Simulation summary

- rhombohedral Ga5Al2As6Sb in R3m, Al-site Sn (next to 4 As), 1 out of 6: r2SCAN a-axis length 4.095 Å, length of lattice vector c 69.73 Å, mean dopant–neighbour distance over the 4 closest atoms 2.656 Å, change in average atomic volume 1.828 %